- a regular Si atom (as a self-trapping site) near the interface of HfO2/SiO2 on Si(001) (model 2), 0.5 Å into the amorphous HfO2 from interface 2, the first interface of SiO2 with HfO2, at a site bonded to 4 O, Fermi level at the VBM of Si: r²SCAN (remark: one site in one model; not checked against measurements) relative formation energy at q = 0, referenced to the neutral site as built 0.00 eV